First-principles data

According to HSE06 on r²SCAN+rVV10 geometries, an M-phase (P21/c) Hf₀.₅Zr₀.₅O₂ (101) film with 8 layers of metal ions and vacuum on both sides (Hf and Zr in alternate planes, bare) (remark: not checked against measurements; the k-mesh can miss a band edge) has an ionisation energy (mean of both faces) of 7.01 eV, a mean electron affinity of the two faces of 1.48 eV and a calculated energy band gap (counting any surface states) of 5.52 eV.